DFT-PBEsol predicts that Ti3Cu2NiGaAl2 (Amm2, No. 38) has a bulk elastic modulus of 144 GPa.